1. Y2Ag2SiGe (space group P-6m2), superlattice with 1/1 periodicity: r2SCAN+SOC formation energy -0.6 eV atom⁻¹
2. TaFe4Zn (space group F-43m): MACE-MPA-0 (machine-learned potential) formation energy -0.1 eV atom⁻¹
3. Ti2As (space group I4/mmm): MS1 (remark: doubtful: it includes the strain energy of another functional's geometry) formation energy -0.9 eV atom⁻¹
4. cubic LaAlO3 (space group Pm-3m): MS2 (remark: doubtful: it includes the strain energy of another functional's geometry) formation energy -3.4 eV atom⁻¹; vs lab value: LaAlO3 (perovskite, R-3c): formation enthalpy = -1801.6 kJ/mol, or -3.7345 eV/atom (298 K)